First-principles data

Crystal; Symmetry; Method; Vibrational free energy (50 K) [meV/atom]; Vibrational free energy (100 K) [meV/atom]; Vibrational free energy (200 K) [meV/atom]; Vibrational free energy (298 K) [meV/atom]; Vibrational free energy (600 K) [meV/atom]; Vibrational free energy (1000 K) [meV/atom]
hexagonal CaAl2O4; -; r²SCAN; 82; 81; 73; 60; -15; -166
ZnAlSbTe; R3m, #160; r2SCAN+rVV10; 30; 24; 2; -31; -175; -424
NaFeF3; Cmcm, #63; r2SCAN+U; 44; 42; 29; 7; -102; -305
damiaoite (PtIn2); -; r²SCAN; 19; 13; -14; -54; -218; -495